Simulation summary

Formula & Symmetry & Case & Theory & Remark & Result \\
\hline
tetragonal AlNi$_6$Zr & P4/mmm & +1.5% biaxial strain in the (110) plane & DFT-r2SCAN & - & electronic density of states near the Fermi level (within about 0.2 eV) 0.728 states/eV per atom; strain energy per atom 5.716 meV/atom; half-trace of the in-plane stress tensor (compression negative) 4.968 GPa \\
tetragonal AgGaNi$_2$ & P4/mmm & on the lattice of PdNi2Ga & DFT (LDA) & - & electronic density of states near the Fermi level (within about 0.2 eV) 0.357 states/eV per atom; ⟨v$_F$⟩ 3.087 10⁵ m/s; largest local magnetic moment (spin contribution) 0.000 μB \\
tetragonal BiHfMg & P4/nmm & - & r2SCAN+SOC & - & electronic density of states near the Fermi level (within about 0.2 eV) 0.358 states/eV per atom \\
tetragonal GePt$_2$ & I4/mmm & - & DFT-PBEsol & - & electronic density of states near the Fermi level (within about 0.2 eV) 0.268 states/eV per atom; ⟨v$_F$⟩ 10.36 10⁵ m/s; arithmetic mean of the Voigt and Reuss shear moduli 54.88 GPa; E$_{VRH}$ 151.1 GPa; C$_{11}$ 265.0 GPa; C$_{12}$ 211.3 GPa \\
tetragonal Al$_5$RhZr & P4/mmm & - & r2SCAN-L & - & electronic density of states near the Fermi level (within about 0.2 eV) 0.319 states/eV per atom \\
orthorhombic Al$_4$CuRh$_2$ & Cmmm & - & rSCAN & - & electronic density of states near the Fermi level (within about 0.2 eV) 0.354 states/eV per atom \\
tetragonal CaGa$_2$Mg$_2$ & I4/mmm & - & TM & doubtful: the cell isn't fully relaxed & electronic density of states near the Fermi level (within about 0.2 eV) 0.475 states/eV per atom \\
tetragonal Cu$_2$InO$_2$ScTe$_2$ & P4mm & at 5 GPa & MS0 & - & electronic density of states near the Fermi level (within about 0.2 eV) 0.204 states/eV per atom \\